r²SCAN gives the (110) surface plane of Mg-Zn-Sn compound Mg4ZnSn3 (P4/mmm, No. 123) (4.5 Å film) a mean nearest-neighbour distance of 2.932 angstrom, a distance between the top and bottom atomic planes of the slab of 2.637 angstrom and a shortest interatomic distance d_min of 2.691 angstrom.
LDA gives the (11-20) surface plane of Mg-Zn compound Mg5Zn (P-6m2, No. 187) (7.8 Å film) (remark: doubtful: it includes the strain energy of another functional's geometry) a surface energy γ of 0.85 J/m².
DD-r2SCANH predicts that MgVO3 (magnesium vanadium oxide) (Cmcm, No. 63) has a calculated E_gap (HOMO-LUMO) of 5.532 eV and a largest on-site spin moment of 1.041 μB.
PBEsol predicts that a neutral Se vacancy (next to 1 Al, 1 In and 1 Zn) in Zn3InAlSe6 (R3) (33-atom cell, from the pure elements) has an E_f of 2.32 eV.